First-principles data

PBEsol on r2SCAN geometries predicts that a Mn-on-Ru substitution in RuAl (Pm-3m) (remark: not checked against measurements) has a heat of solution of manganese (references: bulk Mn and bulk Ru) of 0.50 eV.
PBEsol predicts that monoclinic (P21/c) ZrO2 with Nb on 3.12% of cation sites and N on 1.56% of anion sites (unstressed, disorder represented by a single Zr31NbO63N quasirandom cell) has a ⟨ε^S⟩, static relative permittivity of 21.1, a smallest eigenvalue of the static εr tensor at zero strain change of 17.0, an intermediate principal low-frequency dielectric constant at constant strain, ionic plus electronic of 22.3 and a maximum principal static dielectric constant, strain-clamped of 24.0.
r2SCAN + T-matrix and Boltzmann transport gives a Ge-on-Sb substitution in GaSb (charge state -1, free-carrier scattering neglected, defect concentration 1 × 10²⁰ cm⁻³) (remark: this method missed its lab check on dopants that give free carriers; the defect's scattering is probably a little low) a phonon thermal conductivity kph at 300 K for a Casimir length of 20 nm of 4.20 W m⁻¹ K⁻¹, a phonon thermal conductivity kph at 300 K for a Casimir length of 100 nm of 9.61 W m⁻¹ K⁻¹ and a phonon thermal conductivity kph at 300 K for a Casimir length of 1000 nm of 20.1 W m⁻¹ K⁻¹.
r2SCAN+rVV10 predicts that the reaction Hf(OtBu)4 → C16H35HfO4* + H* (by C-H scission; Hf(OtBu)4 = tetrakis(tert-butoxo)hafnium) at a full inhibitor layer of ethanol (bound by EtOH → C2H5O* + ½ H2; 5.7 per nm²) on bare Ru(0001) surface (1.57 nm² supercell) (remark: the inhibitors move aside, over an unknown barrier) has a net Bader charge of the reacting Ru atom at the TS of 0.12 e, a net Bader charge of the reacting C atom at the TS of -0.19 e and a net Bader charge of the reacting H atom at the TS of -0.04 e.
scalar-relativistic MP2 gives a neutral Se atom interacting with a neutral In atom in vacuum (lowest-energy electronic solution found, vs. two non-interacting atoms) (remark: not checked against measurements) an E_int at R = 1 Å of 187.6 eV, an E_int at R = 1.1 Å of 117.3 eV, an E_int at R = 1.2 Å of 74.63 eV, an E_int at R = 1.3 Å of 47.88 eV, an E_int at R = 1.4 Å of 30.56 eV and an E_int at R = 1.5 Å of 19.06 eV.
r2SCAN with HSE06 band edges predicts that In on Si's site in diamond cubic Si (Fd-3m) (remark: a further charge may be stable; this method missed its lab check) has a most positive thermodynamically stable charge state of 0.00 e and a lowest stable net charge of -1 e.
ωB97X-D3(BJ) predicts that gaseous HfF4(PMe3)⁻ (doublet, anion of: tetrafluoro(trimethylphosphine)hafnium) (remark: the ion is at best metastable) has a shortest Hf–F bond length (central atom to ligand) of 1.974 angstrom, a center-to-ligand d_max(Hf–F) of 1.999 angstrom, an interatomic distance d(Hf-P) of 2.696 angstrom, a smallest F–Hf–F bond angle of 92 °, a maximum bond angle θ(F-Hf-F) of 165 ° and a smallest F–Hf–P bond angle of 83 °.
PBE0-D3(BJ) gives the gas-phase reaction BBr3 + HF → BFBr2 + HBr (remark: not checked against measurements; the barrier from the reactants' complex may be much higher) a single-step enthalpy barrier at 298 K from separated reactants of 48.5 kJ mol⁻¹ and an entropy of the transition state relative to the separated reactants at 298 K and 1 bar, single step of -135 J/(mol K).